Calculated properties

At the HSE06 level, the Sc–Y complex (Sc$_{Al}$–Y$_{Al}$) in wurtzite AlN (charge -1, spin 1/2, about C1 symmetry, nucleus: Sc with 4 N at 2.04 to 2.11 Å, part of the defect and with the most spin) (remark: transition-metal guests' couplings missed their lab check; the orbital term is left out, and may be large) shows a principal ⁴⁵Sc hyperfine value (smallest in size) of 19.7 MHz, a principal ⁴⁵Sc hyperfine value (middle in size) of 30.3 MHz, a principal ⁴⁵Sc hyperfine value (largest in size) of 126 MHz and a core-polarization part of the isotropic ⁴⁵Sc hyperfine coupling of -41.1 MHz.